Relaxed structures from a DFT study of interstitial C near the interface of SiO2 on the polar faces of 4H-SiC (model 3)

They can include metastable forms and reference structures, such as a clean host or a free molecule. Learned potentials proposed many of the starting structures, and made any amorphous part.

A periodic cell (C183H16O124Si238, charge +1, net moment 1 μB), relaxed in HSE06:
561
Lattice="10.6704 11.089 0 -11.524 11.089 0 -0.2774 0.1456 26.3739" pbc="T T T"
C 4.106 4.473 0.631
C 3.288 7.461 0.58
C 3.698 15.591 0.597
C 2.84 18.584 0.594
C -0.968 3.011 0.744
C 5.525 9.624 0.694
C -5.602 9.66 0.687
C -3.504 11.884 0.668
C 7.607 11.87 0.687
C -6.508 12.613 0.729
C 4.609 12.614 0.713
C 1.508 13.284 0.746
C -1.406 14.108 0.747
C -4.406 14.847 0.702
C 6.717 14.856 0.674
C 0.036 0.055 0.765
C 1.953 2.183 0.775
C 1.15 5.22 0.755
C -1.803 5.969 0.801
C -4.789 6.715 0.761
C 6.309 6.696 0.781
C 0.327 8.184 0.772
C -2.6 8.97 0.815
C 8.526 8.968 0.818
C -8.694 10.414 0.849
C 2.484 10.438 0.792
C -0.435 11.147 0.768
C 0.725 16.311 0.751
C -2.23 17.055 0.794
C -0.092 19.261 0.806
Si 3.293 13.854 1.229
Si -2.245 4.242 1.333
Si 2.862 5.721 1.284
Si -6.092 7.948 1.302
Si 5.02 7.924 1.323
Si 2.032 8.636 1.326
Si -6.923 10.887 1.307
Si 4.27 10.887 1.328
Si -1.801 12.379 1.312
Si 9.347 12.352 1.291
Si -4.805 13.116 1.331
Si 6.326 13.123 1.32
Si -7.82 13.83 1.277
Si -2.693 15.339 1.337
Si -5.69 16.062 1.326
Si 5.426 16.073 1.301
Si 2.439 16.837 1.266
Si 0.723 3.496 1.357
Si -0.109 6.452 1.372
Si -3.077 7.198 1.359
Si -0.897 9.427 1.417
Si -3.934 10.184 1.366
Si 7.198 10.175 1.379
Si 0.282 14.606 1.361
Si -0.535 17.548 1.378
Si -3.496 18.288 1.359
Si 1.599 19.752 1.391
Si -1.289 20.534 1.423
Si -9.905 11.633 1.642
Si 1.184 11.639 1.594
C 0.745 3.501 3.243
C -2.241 4.239 3.222
C 2.884 5.73 3.186
C -0.097 6.467 3.249
C -3.084 7.216 3.237
C -6.09 7.944 3.197
C 5.01 7.937 3.208
C 2.047 8.683 3.213
C -3.934 10.163 3.237
C 7.175 10.158 3.247
C -6.934 10.887 3.214
C 4.187 10.89 3.21
C -1.801 12.367 3.212
C 9.303 12.365 3.21
C -4.8 13.108 3.213
C 6.306 13.114 3.204
C -7.806 13.847 3.19
C 3.292 13.852 3.152
C 0.316 14.59 3.237
C -2.675 15.328 3.225
C -5.672 16.065 3.21
C 5.432 16.07 3.19
C 2.457 16.821 3.175
C -3.508 18.303 3.24
C -0.923 9.428 3.28
C -0.527 17.547 3.257
C 1.612 19.755 3.272
C -1.344 20.514 3.295
C -9.912 11.632 3.429
C 1.193 11.626 3.377
Si 2.455 4.001 3.844
Si -3.523 5.474 3.842
Si 4.581 6.212 3.845
Si 8.017 13.601 3.846
Si -6.093 14.342 3.836
Si 5.012 14.347 3.817
Si 2.032 15.096 3.829
Si -3.953 16.565 3.849
Si 4.156 17.306 3.83
Si 0.31 1.794 3.919
Si -0.532 4.739 3.867
Si 1.612 6.95 3.86
Si -1.376 7.695 3.882
Si -4.379 8.432 3.851
Si 6.727 8.43 3.858
Si -7.357 9.168 3.871
Si 3.749 9.167 3.861
Si 0.768 9.885 3.932
Si -2.227 10.651 3.878
Si 8.886 10.652 3.884
Si -5.228 11.384 3.857
Si 5.894 11.391 3.86
Si -8.184 12.135 3.905
Si 2.923 12.142 3.878
Si -0.116 12.883 3.903
Si -3.094 13.604 3.851
Si -0.965 15.829 3.871
Si 1.182 18.034 3.876
Si -1.798 18.786 3.889
Si 0.341 20.974 3.959
C 2.461 4.004 5.739
C -3.52 5.476 5.732
C 4.586 6.217 5.733
C -4.377 8.429 5.739
C 6.721 8.428 5.746
C 3.738 9.174 5.749
C -5.223 11.382 5.744
C 5.879 11.384 5.744
C -3.088 13.602 5.74
C 8.012 13.603 5.738
C -6.082 14.344 5.728
C 5.015 14.345 5.713
C 2.036 15.09 5.727
C -3.948 16.565 5.739
C 4.16 17.306 5.724
C 0.32 1.79 5.793
C -0.524 4.744 5.755
C 1.614 6.96 5.75
C -1.378 7.698 5.765
C -7.358 9.172 5.76
C 0.764 9.902 5.802
C -2.229 10.647 5.761
C 8.871 10.648 5.77
C -8.196 12.134 5.783
C 2.902 12.134 5.759
C -0.102 12.873 5.776
C -0.953 15.828 5.757
C 1.184 18.039 5.764
C -1.804 18.784 5.774
C 0.334 20.99 5.827
Si 5.438 16.073 6.347
Si 0.757 3.516 6.391
Si -2.232 4.245 6.359
Si 2.887 5.724 6.377
Si -0.093 6.469 6.386
Si -3.09 7.201 6.366
Si -6.084 7.935 6.372
Si 5.015 7.936 6.373
Si 2.043 8.672 6.408
Si -0.952 9.416 6.409
Si -3.942 10.147 6.372
Si 7.16 10.148 6.377
Si -6.926 10.892 6.389
Si 4.174 10.895 6.379
Si -9.914 11.642 6.413
Si 1.187 11.641 6.401
Si -1.81 12.373 6.382
Si 9.287 12.374 6.39
Si -4.801 13.11 6.356
Si 6.299 13.114 6.351
Si -7.784 13.863 6.377
Si 3.315 13.864 6.365
Si 0.333 14.603 6.383
Si -2.661 15.333 6.362
Si -5.659 16.072 6.356
Si 2.462 16.811 6.375
Si -0.521 17.554 6.393
Si -3.515 18.289 6.373
Si 1.615 19.757 6.415
Si -1.379 20.503 6.42
C -2.223 4.249 8.235
C -3.081 7.203 8.245
C -4.802 13.107 8.232
C 6.295 13.108 8.228
C 3.308 13.86 8.242
C -2.651 15.337 8.237
C -5.661 16.075 8.236
C 5.437 16.073 8.229
C 0.762 3.515 8.274
C 2.882 5.727 8.262
C -0.087 6.478 8.272
C -6.086 7.932 8.255
C 5.01 7.935 8.257
C 2.037 8.677 8.292
C -0.949 9.421 8.294
C -3.938 10.139 8.254
C 7.158 10.14 8.258
C -6.934 10.891 8.264
C 4.164 10.892 8.257
C -9.919 11.644 8.301
C 1.181 11.643 8.289
C -1.805 12.369 8.252
C 9.29 12.369 8.259
C -7.791 13.863 8.252
C 0.337 14.601 8.267
C 2.457 16.812 8.261
C -0.516 17.564 8.277
C -3.509 18.292 8.251
C 1.61 19.762 8.299
C -1.378 20.508 8.305
Si -3.939 3.754 8.831
Si -4.367 14.842 8.834
Si 2.041 2.283 8.921
Si -0.949 3.003 8.874
Si 4.152 4.49 8.888
Si 1.181 5.241 8.912
Si -1.795 5.98 8.876
Si -4.787 6.712 8.862
Si 6.309 6.713 8.867
Si 3.307 7.44 8.921
Si 0.332 8.197 8.943
Si -2.651 8.915 8.915
Si -5.651 9.656 8.881
Si 5.446 9.658 8.883
Si -8.639 10.401 8.917
Si 2.46 10.403 8.914
Si -0.532 11.147 8.927
Si 10.563 11.146 8.934
Si -3.513 11.87 8.858
Si 7.583 11.871 8.861
Si -6.52 12.625 8.871
Si 4.578 12.626 8.867
Si 1.616 13.372 8.915
Si -1.376 14.092 8.871
Si 3.727 15.577 8.883
Si 0.755 16.328 8.91
Si -2.223 17.069 8.881
Si 2.881 18.526 8.921
Si -0.096 19.284 8.948
Si -3.079 20.004 8.923
C -0.948 2.993 10.749
C -3.934 3.755 10.689
C -4.778 6.715 10.735
C -3.519 11.858 10.725
C 7.576 11.858 10.729
C -6.531 12.625 10.749
C 4.567 12.624 10.747
C -1.374 14.082 10.746
C -4.361 14.845 10.692
C -5.206 17.806 10.74
C -0.115 0.066 10.839
C 4.144 4.491 10.776
C 1.176 5.244 10.807
C -1.776 5.985 10.757
C 3.298 7.435 10.827
C -2.639 8.904 10.823
C -5.654 9.65 10.76
C 5.443 9.651 10.764
C -8.644 10.406 10.805
C 2.456 10.408 10.805
C -0.54 11.156 10.833
C -9.479 13.38 10.824
C 1.619 13.379 10.819
C 3.718 15.578 10.772
C 0.749 16.332 10.805
C -2.205 17.074 10.761
C 2.872 18.522 10.825
C -3.068 19.994 10.832
C 0.338 8.213 10.859
C -0.09 19.3 10.863
Si -2.216 4.248 11.3
Si -5.223 4.986 11.294
Si -4.802 13.111 11.271
Si 6.295 13.111 11.273
Si -2.642 15.337 11.303
Si -5.651 16.076 11.297
Si 0.739 3.519 11.407
Si -3.073 7.159 11.427
Si -6.073 7.919 11.38
Si 5.023 7.92 11.385
Si -3.942 10.138 11.374
Si 7.154 10.139 11.382
Si -6.928 10.891 11.381
Si 4.173 10.894 11.387
Si -9.918 11.65 11.434
Si 1.18 11.651 11.432
Si -1.857 12.384 11.42
Si 9.239 12.384 11.424
Si 0.312 14.608 11.405
Si -3.501 18.248 11.432
Si 2.871 5.705 11.473
Si -0.086 6.481 11.459
Si -9.047 8.699 11.488
Si 2.05 8.7 11.489
Si -0.948 9.44 11.508
Si -7.763 13.87 11.465
Si 3.335 13.869 11.463
Si 2.445 16.792 11.469
Si -0.513 17.568 11.46
Si -1.375 20.528 11.514
C -2.189 4.261 13.119
C -5.241 4.993 13.105
C -4.808 13.089 13.077
C 6.289 13.091 13.08
C -2.614 15.349 13.123
C -5.669 16.081 13.109
C -6.068 7.886 13.249
C -3.956 10.113 13.244
C 0.708 3.527 13.284
C -3.069 7.111 13.348
C 5.028 7.885 13.255
C 7.141 10.114 13.254
C -6.91 10.886 13.259
C 4.193 10.89 13.268
C -9.918 11.686 13.314
C 1.179 11.687 13.313
C -1.914 12.398 13.342
C 9.182 12.397 13.347
C 0.282 14.617 13.283
C 2.863 5.683 13.429
C -0.061 6.496 13.376
C -9.015 8.729 13.42
C 2.082 8.731 13.422
C -7.728 13.877 13.44
C 3.37 13.877 13.44
C 2.437 16.772 13.424
C -0.489 17.583 13.377
C -3.496 18.199 13.354
C -0.944 9.468 13.466
C -1.368 20.556 13.47
Si -5.203 11.423 13.748
Si 0.238 1.804 13.832
Si -2.816 2.663 13.844
Si -4.356 8.356 13.825
Si 6.741 8.355 13.831
Si 5.901 11.429 13.766
Si -0.189 12.895 13.831
Si -3.243 13.749 13.843
Si 4.206 17.234 13.846
Si -0.584 4.769 13.879
Si -3.561 5.27 13.862
Si 4.633 6.143 13.853
Si -8.163 12.119 13.907
Si 2.934 12.119 13.91
Si -5.875 14.394 13.872
Si 5.223 14.397 13.872
Si -1.011 15.858 13.886
Si -3.989 16.357 13.865
Si 2.389 3.92 14.031
Si 1.651 7.006 14.032
Si -1.384 7.691 14.002
Si -7.239 9.165 13.951
Si 3.858 9.167 13.955
Si -2.322 10.669 13.983
Si 8.778 10.667 13.99
Si 1.963 15.01 14.028
Si 1.223 18.094 14.026
Si -1.81 18.779 14.005
Si -10.289 10.002 14.06
Si 0.805 10.003 14.057
C -3.935 3.738 15.083
C -4.363 14.823 15.084
O 0.091 1.877 15.443
O -4.385 8.256 15.449
O -5.096 11.632 15.361
O 6.035 11.657 15.38
O -0.341 12.975 15.441
O -0.892 4.841 15.508
O -6.244 5.945 15.454
O 4.854 5.934 15.463
H -1.405 7.663 15.483
O 6.71 8.25 15.454
O -8.101 11.939 15.528
O 2.992 11.932 15.532
O -1.317 15.935 15.519
H -1.83 18.749 15.487
O -6.863 9.139 15.579
O 4.235 9.145 15.583
O -2.648 10.691 15.614
O 8.461 10.678 15.622
O 2.049 3.642 15.66
O 1.772 7.209 15.669
O -10.08 10.255 15.703
O 1.004 10.257 15.701
O 1.624 14.734 15.658
O 1.342 18.299 15.661
H -3.932 3.733 16.168
H -4.36 14.815 16.168
Si -4.004 11.104 16.422
Si 7.116 11.1 16.444
Si 1.013 2.657 16.506
Si -5.54 8.741 16.472
Si 5.556 8.741 16.476
Si 0.587 13.752 16.503
Si -9.125 11.268 16.583
Si 1.96 11.266 16.583
Si 4.283 17.138 17.048
Si -0.585 4.893 17.092
Si 4.71 6.044 17.058
Si -1.003 15.987 17.104
Si 1.863 6.766 17.224
Si 1.439 17.864 17.216
O -4.794 9.948 17.257
O 6.302 9.947 17.26
O -9.819 12.547 17.322
O 1.273 12.55 17.318
O -3.668 12.318 17.41
O 0.006 3.442 17.497
O 0.585 5.885 17.49
O 3.177 5.884 17.479
O -5.871 7.527 17.485
O 5.218 7.528 17.487
O 7.497 12.269 17.471
O -0.41 14.535 17.504
O 0.166 16.982 17.495
O 2.75 16.979 17.47
O -8.371 10.546 17.801
O 2.69 10.541 17.814
O -6.016 15.946 17.785
O 5.066 15.937 17.764
O -1.772 5.5 18.019
O -2.175 16.576 18.06
O 1.825 7.847 18.428
O 1.412 18.956 18.408
Si -3.941 12.752 18.915
Si 7.172 12.752 18.954
O -4.469 14.274 19.015
O 6.584 14.253 18.976
Si -5.781 15.204 19.198
Si 5.279 15.181 19.171
Si -1.474 6.27 19.44
O -0.589 7.645 19.439
Si -8.489 10.538 19.413
Si 2.553 10.546 19.425
O -0.991 18.754 19.429
Si -1.897 17.395 19.459
O -7.037 14.286 19.643
O 4.018 14.262 19.604
Si 0.91 8.213 19.725
O -5.021 11.785 19.651
O 6.108 11.766 19.689
O -2.527 12.604 19.692
Si 0.508 19.321 19.713
O -9.908 9.839 19.839
O 1.144 9.825 19.846
O 8.556 12.73 19.796
O -7.235 9.621 19.903
O 3.811 9.646 19.926
O -2.922 6.671 20.015
O -3.355 17.851 19.958
O -8.424 12.032 20.05
O 2.598 12.043 20.062
O -5.129 5.212 20.3
O -0.682 5.172 20.348
O -5.509 16.336 20.315
O -5.209 7.856 20.549
O 5.862 7.904 20.473
O -1.167 16.34 20.46
Si 3.395 13.283 20.743
Si -4.747 17.693 20.743
Si -4.328 6.523 20.783
Si -7.661 13.277 20.756
Si -6.3 8.949 21.036
Si 4.765 8.955 21.026
O 1.365 7.62 21.18
O 0.96 18.719 21.161
Si -5.235 11.709 21.265
Si 5.837 11.704 21.294
Si -2.423 12.671 21.289
Si 8.598 12.822 21.401
O 4.577 12.643 21.649
O -5.482 10.179 21.726
O -6.478 12.648 21.671
O -1.863 14.095 21.71
O 2.477 14.17 21.733
O -1.724 3.235 21.844
Si -0.746 4.516 21.816
O 5.565 10.175 21.752
O -8.603 14.125 21.751
Si -1.164 15.526 21.848
O -1.454 11.54 21.916
O -3.894 12.349 21.918
O 3.82 8.12 22.03
O 9.681 11.809 22.029
O 7.152 12.351 21.986
O 2.795 5.677 22.098
O -7.277 8.187 22.062
O 2.424 16.826 22.106
Si 2.487 7.256 22.287
O -4.4 17.542 22.319
Si 2.064 18.398 22.298
O 0.685 4.129 22.425
O -3.997 6.285 22.357
O 0.294 15.342 22.488
Si 2.283 4.232 22.617
Si 1.901 15.387 22.619
O -1.419 5.624 22.77
O -2.062 16.317 22.906
O -2.313 9.472 23.266
O 8.773 9.685 23.29
Si -2.849 5.913 23.419
Si -1.665 10.94 23.382
Si -3.345 17.085 23.436
Si 9.503 11.119 23.466
O 2.079 7.55 23.875
O 1.593 18.713 23.857
O -0.202 11.049 24.106
O -11.223 11.085 24.132
O 2.663 4.149 24.208
O 2.33 15.287 24.198
O -2.722 18.368 24.186
O -3.218 4.724 24.425
O -2.604 7.169 24.388
O -2.564 11.783 24.415
Si -3.362 19.806 24.427
O -4.678 8.728 24.52
Si -3.078 8.678 24.451
O 8.595 11.976 24.488
O 6.566 8.534 24.596
O 4.904 15.333 24.605
O -4.06 16.226 24.58
O 4.091 8.943 24.696
O -7.168 9.162 24.709
O 6.025 11 24.676
O -5.229 11.218 24.707
O 6.542 13.435 24.71
O -4.165 13.62 24.674
O -6.328 14.965 24.684
O 4.129 6.271 24.767
O 2.643 11.023 24.782
O 3.645 17.539 24.773
Si 3.249 7.605 25.046
Si 3.889 4.701 25.131
Si -7.942 7.769 25.056
Si 3.513 15.954 25.103
Si 5.472 9.581 25.218
Si -5.755 9.752 25.206
Si -3.948 12.117 25.185
Si 7.153 12.052 25.21
Si 6.345 14.937 25.19
Si -4.809 14.971 25.231
Si -10.7 11.498 25.589
Si 0.127 11.632 25.55
O 0.848 13.115 25.721
O 1.373 1.973 25.75
O -2.533 9.36 25.804
O -9.361 10.557 25.816
C 2.015 10.853 25.769
O -2.896 20.47 25.818
H -1.207 3.181 26.021
H 0.824 5.349 26.031
H -5.047 6.867 26.04
H 0.008 8.319 26.049
H -6.79 12.747 26.006
H 4.368 12.726 25.991
H -1.667 14.288 26.023
H 0.387 16.447 26.028
H -2.057 6.126 26.086
H 6.058 6.829 26.062
H -2.478 17.221 26.078
H -0.368 19.423 26.084
